Simulation summary

We ran DD-r2SCAN on the vacancy-H pair (V_Zn–H_i) in IGZO in P2/m (with its cations ordered, net spin 1 μB at charge 0 and 0 μB at charge -1) (remark: one charge is never the lowest (negative U); such values missed their lab check) and found that its effective phonon energy ħΩ in charge state 0, along the 0/-1 configuration coordinate is 23 meV, its Franck–Condon relaxation energy in charge state -1 after a vertical transition from charge state 0 is 1.59 eV, its Huang–Rhys factor in charge state -1, starting from the geometry of charge state 0 is 46, its effective phonon energy ħΩ in charge state -1, along the 0/-1 configuration coordinate is 32 meV and its spectral width of the emission at T = 0 K (e⁻ capture, initial q = 0) is 0.46 eV.

When a Lu-on-Hf substitution (Lu_Hf) in m-hafnium oxide (net spin 2 μB at charge +1 and 1 μB at charge 0) is calculated with DD-r2SCAN (remark: the same atoms are lower as another defect; such values missed their lab check), the effective phonon energy ħΩ in charge state +1, along the +1/0 configuration coordinate is 26 meV, the Franck–Condon relaxation energy in charge state 0 after a vertical transition from charge state +1 is 1.16 eV, the Huang–Rhys factor in charge state 0, starting from the geometry of charge state +1 is 34, the effective phonon energy ħΩ in charge state 0, along the +1/0 configuration coordinate is 29 meV and the spectral width of the emission at T = 0 K (e⁻ capture, initial q = +1) is 0.47 eV.

We ran HSE06 on a Cd-on-Si substitution (Cd_Si) in β-silicon nitride (net spin 2 μB at charge 0 and 1 μB at charge -1) (remark: the spin is unsure; such values missed their lab check) and found that its effective phonon energy ħΩ in charge state 0, along the 0/-1 configuration coordinate is 41 meV, its Franck–Condon relaxation energy in charge state -1 after a vertical transition from charge state 0 is 0.73 eV, its Huang–Rhys factor in charge state -1, starting from the geometry of charge state 0 is 12, its effective phonon energy ħΩ in charge state -1, along the 0/-1 configuration coordinate is 49 meV and its spectral width of the emission at T = 0 K (e⁻ capture, initial q = 0) is 0.55 eV.